When the point defect Ga_Ag in chalcopyrite AgGaSe2 (in the growth that favours it most) is calculated with r2SCAN+rVV10 with HSE06 band edges (remark: further charges may be stable), the defect formation energy at mid-gap is 1.07 eV.
When the (101) surface of HfWSi (Pnma) (ending in HfSi over Hf) is calculated with r²SCAN, the vacuum work function is 3.84 eV.